First-principles data

Crystal  Space group  Case  Method  Remark  Surface energy γ [J/m2]
Rh3PtAl4  P4/mmm  (110) surface, 4.1 Å film  r2SCAN+SOC  doubtful: it includes the strain energy of another functional's geometry  1.96
Ir2Rh(001) slab  I41/amd, No. 141  22.9-Å-thick slab  HSE  doubtful: it includes the strain energy of another functional's geometry  3.03
Ir2O2F3  C2/c  (001) surface, 10.8 Å film  HSE  doubtful: it includes the strain energy of another functional's geometry  1.61
EuGa(001) slab  C2/m, No. 12  10.5-Å-thick slab  HISS  doubtful: it includes the strain energy of another functional's geometry  0.48
scheelite-type ScVO4  I41/a  (001) surface, 13.2 Å film  LDA  doubtful: it includes the strain energy of another functional's geometry  0.91
orthorhombic-I hafnia(010) slab  Pbca, No. 61  10.0-Å-thick slab  r²SCAN  -  2.06
Sc2InN  Cmcm  (001) surface, 9.0 Å film  HSE12  doubtful: it includes the strain energy of another functional's geometry  1.05
Pb2CdSnTe4  P4mm  (110) surface, 15.8 Å film  GGA-PBEsol  -  0.21
Lu4Hf3O12(001) slab  P-1, No. 2  12.4-Å-thick slab  SevenNet-l3i5 (machine-learned potential)  -  1.60
MgAu8Ga2(001) slab  C2/m, No. 12  12.4-Å-thick slab  GGA-PBEsol  -  0.96
BaGaSbF(101) slab  P4/nmm, No. 129  8.3-Å-thick slab  TM  doubtful: it includes the strain energy of another functional's geometry  0.45
CaRhN(110) slab  P4/mmm, No. 123  10.1-Å-thick slab  HSE  doubtful: it includes the strain energy of another functional's geometry  0.76
WSiC2(11-20) slab  R3m, No. 160  9.3-Å-thick slab  r²SCAN  -  2.06
B4PAsSb2  R3m  (11-20) surface, 5.2 Å film  PET-MAD-S 1.6 (machine-learned potential)  -  1.28
ZnAl(110) slab  P4/mmm, No. 123  6.0-Å-thick slab  GGA-PBEsol  -  1.09
Ti2Ni3Cu3(10-10) slab  R32, No. 155  9.8-Å-thick slab  EAM (force field)  -  1.53